DFT results

crystal  symmetry  functional  remark  formation energy from the elements [eV/atom]
Zr2Nb2Si3  C2/m  r²SCAN  -  -0.51
Sn3S4Te2  P3m1  HSE06+D3(BJ)  doubtful: it includes the strain energy of another functional's geometry  -0.35
Al2B3N5  I-4m2  AM05  doubtful: it includes the strain energy of another functional's geometry  -1.24
Mg3Hg3Se4Te2  P3m1  PET-MAD-S 1.6 (machine-learned potential)  -  -0.77
V2B  I4/mcm  AM05  doubtful: it includes the strain energy of another functional's geometry  -0.63
Sr2Mg2SiSn  P21/m  vdW-DF-cx  doubtful: it includes the strain energy of another functional's geometry  -0.57
Mg2Sc2Pd3Pt9  I4/mmm  optB88-vdW  doubtful: it includes the strain energy of another functional's geometry  -0.83
Nb7Rh6  R-3m  SevenNet-0 (machine-learned potential)  -  -0.35